Calculated properties

PtNb7 (R-3m, #166) was studied in HSE (remark: doubtful: it includes the strain energy of another functional's geometry), where its E_f equals -0.25 eV per atom. rammelsbergite (NiAs2) (Pnnm, #58) (+1.5% biaxial strain in the (001) plane) was studied in PET-OMat-S (machine-learned potential), where its E_strain equals 3.455 meV atom⁻¹ and its average in-plane stress (tensile positive) equals 2.155 GPa. Zn8SeTe7 (Pmm2, #25) (+1.2% shear strain between [100] and [001]) was studied in r²SCAN, where its optical absorption threshold at 10 per micron equals 2.829 eV, its 589 nm reflectivity equals 26.78 %, its index of refraction at 589 nm equals 3.139 and its index of refraction at 193 nm equals 1.760. Within GGA-PBEsol, Bi2CdSrRb2 (P-4m2, #115) is found to have an E_f of -0.53 eV per atom. Within r²SCAN, Li3PSe4 (Pmn21, #31) (-2.4% biaxial strain in the (010) plane, other dimensions held) (remark: doubtful) is found to have an electron effective mass of 0.87 m_0. SnAu5 (P2/m, #10) was studied in HSE (remark: doubtful), where its E_f equals -0.02 eV per atom. When SnAu5 (ζ′, hcp, R32) is measured, the formation enthalpy is -34.8 kJ/mol. Ca2N2Br (C2/c, #15) (+1% biaxial strain in the (010) plane, other dimensions held) was studied in v2-sregTM (remark: doubtful: the average over energy may be far from the value at the Fermi level itself, and can even change the other way), where its N(E) within ~0.2 eV of EF equals 0.401 states/eV per atom. Within GGA-PBEsol, Ag3RuLa4 (Pmm2, #25) is found to have a mass density of 7.775 g/cm^3, an average distance from each atom to its closest neighbor of 2.878 angstrom, a lattice constant a of 3.988 angstrom, a lattice parameter b of 4.823 angstrom, a unit-cell parameter c of 10.88 angstrom and a ⟨dNN⟩ (Ag site, 9-fold coordination) of 3.148 angstrom.